tetragonal InAg$_2$MgBa (space group I-4m2, tetragonal) by N12 => N(E) within ~0.2 eV of E$_F$ 0.570 states/eV per atom